DFT results

Co2PtNiAl4 intermetallic (R-3m, #166)
functional: r2SCAN+rVV10
density of states within about 0.4 eV of the Fermi energy: 0.230 states/eV per atom
spin polarisation near the Fermi level: 34.44 %
max. atomic spin moment ms: 1.214 μB

Sr4HfCoO8 (strontium hafnium cobalt oxide) (Cmmm, #65), neutral interstitial oxygen (O(i)), 28-site supercell
functional: GGA-PBEsol
density of states within about 0.4 eV of the Fermi energy: 0.311 states/eV per atom
spin polarisation near the Fermi level: -69.11 %
total spin moment per cell: 2 μB
max. atomic spin moment ms: 0.732 μB

Hf2ZrNbS8 (hafnium zirconium niobium sulfide) (P3m1, #156)
functional: TM
density of states within about 0.4 eV of the Fermi energy: 0.226 states/eV per atom

CoPt3Ni4 intermetallic (P4/mmm, #123)
functional: rVV10
density of states within about 0.4 eV of the Fermi energy: 1.434 states/eV per atom
spin polarisation near the Fermi level: -43.26 %
max. atomic spin moment ms: 1.804 μB

nickel(II) telluride (R3m, #160)
functional: r²SCAN
density of states within about 0.4 eV of the Fermi energy: 0.520 states/eV per atom

Ti6RuCu5 intermetallic (Cm, #8), neutral ruthenium antisite on the copper site (Ru(Cu)) (site 3 of 3), 36-site supercell
functional: GGA-PBEsol
density of states within about 0.4 eV of the Fermi energy: 0.819 states/eV per atom

RuIr2 intermetallic (Immm, #71)
functional: r²SCAN
density of states within about 0.4 eV of the Fermi energy: 0.867 states/eV per atom

ScCuIn intermetallic (P6_3/mmc, #194), hafnium substituting for scandium (Hf(Sc)), 1-in-12 replacement
functional: HSE
density of states within about 0.4 eV of the Fermi energy: 0.535 states/eV per atom

γ-titanium aluminide (P4/mmm, #123), gadolinium substituting for titanium (Gd(Ti)), 1-in-16 replacement
functional: HSE
density of states within about 0.4 eV of the Fermi energy: 0.419 states/eV per atom
spin polarisation near the Fermi level: 4.98 %
total spin moment per cell: 9.149 μB
max. atomic spin moment ms: 7.463 μB

V2CrMn intermetallic (Fm-3m, #225), neutral nitrogen interstitial (N(i)), 32-site supercell
functional: r²SCAN
density of states within about 0.4 eV of the Fermi energy: 0.627 states/eV per atom

Ti4AuIn3 intermetallic (P4/mmm, #123), zinc substituting for indium (Zn(In)) (site 2 of 2), 1-in-12 replacement
functional: GGA-PBEsol
density of states within about 0.4 eV of the Fermi energy: 0.959 states/eV per atom

ZrTi2Co2Si3 (zirconium titanium cobalt silicide) (Cmcm, #63)
functional: GGA-PBEsol
density of states within about 0.4 eV of the Fermi energy: 0.775 states/eV per atom
enthalpy of mixing ΔH_mix from the Cmcm end members Zr3Co2Si3 and Ti3Co2Si3: 8.479 meV/atom